1. Cu5Ti2I13 (P1): hybrid DFT (HSE06) calculated band gap 1.0 eV
2. BaSiF6 (R-3): DFT (r2SCAN) energy of formation -3.8 eV/atom; vs measured: BaSiF6 (R-3m): formation enthalpy = -2894 kJ/mol (298 K)
3. NaCuFe2Te4 (Cm): DFT (r2SCAN) energy of formation -0.3 eV/atom
4. LuTeBr (P4/mmm): r2SCAN+rVV10 energy of formation -1.6 eV/atom
5. Sr2OIF (Cmme): r2SCAN+rVV10 net moment 0.0 μB/atom
6. Li2YBO4 (I-42m): DFT (r2SCAN) volume 9 Å³/atom
7. Ir5Sb3Te5Se2 (Cm): r2SCAN+rVV10 density 10.27 g/cm³, energy above competing phases 81 meV/atom, cohesive energy 4.66 eV/atom
8. rhombohedral yttrium oxyfluoride (R-3m): DFT (PBE) density 5.11 g/cm³, energy above competing phases 16 meV/atom, cohesive energy 6.69 eV/atom; vs measured: density = 5.23 g/cm³ (rhombohedral, powder, X-ray density, X-ray diffraction)
9. ScRu2Si2 (I4/mmm): DFT (r2SCAN) density 6.43 g/cm³, cohesive energy 6.04 eV/atom, states at Fermi level 0.48 per eV per atom
10. K2CuAlSb2 (Ibam): DFT (r2SCAN) net moment 0.0 μB/atom
11. HfGe2O6 (P4_2/mnm): DFT (PBE) volume 11 Å³/atom
12. WCo3B2 (P6/mmm): DFT (r2SCAN) density 11.25 g/cm³, energy above competing phases 230 meV/atom, cohesive energy 5.81 eV/atom, states at Fermi level 0.53 per eV per atom
13. Hg2SnF6 (R-3): DD-r2SCANH with spin-orbit coupling calculated band gap 5.2 eV
14. NbTe2 (niobium ditelluride) (R-3m): r2SCAN+rVV10 density 7.06 g/cm³, energy above competing phases 35 meV/atom, cohesive energy 4.44 eV/atom, states at Fermi level 0.63 per eV per atom; vs measured: density = 7.62 g/cm³ (rhombohedral, distorted octahedral)
15. Mn2Ni2AuSn2 (P-4m2): DFT (r2SCAN) largest atomic moment 4.00 μB, magnetisation 0.85 T, size of the spin polarisation at Fermi level 23 %, lead of parallel spins over the best other order 66 meV per magnetic atom
16. Li2RhF6 (P42/mnm): DFT (PBE) largest atomic moment 0.53 μB, magnetisation 0.11 T, size of the spin polarisation at Fermi level 100 %, lead of parallel spins over the best other order 4 meV per magnetic atom
17. Cs2Co2O5 (P6_3): r2SCAN+U density 3.93 g/cm³, energy above competing phases 106 meV/atom
18. Au4In3Sn2 (P63/mmc): DFT (r2SCAN) energy of formation -0.2 eV/atom
19. WTcCl7 (C2/m): r2SCAN+U largest atomic moment 1.90 μB, magnetisation 0.00 T
20. Ce2In4SnBi (I4/mmm): DFT (r2SCAN) largest atomic moment 0.99 μB, magnetisation 0.00 T, size of the spin polarisation at Fermi level 0.0 %, lead of parallel spins over the best other order -4 meV per magnetic atom
21. Cs2SbICl6 (Fm-3m): r2SCAN+rVV10 energy of formation -1.4 eV/atom
22. 1T-hafnium disulphide: r2SCAN+rVV10 energy of formation -1.8 eV/atom
23. AgPdMoCl6 (P312): r2SCAN+U+rVV10 volume 23 Å³/atom
24. Li2ReO4 (Cmce): DFT (r2SCAN) largest atomic moment 0.28 μB, magnetisation 0.00 T, lead of parallel spins over the best other order -59.7 meV per magnetic atom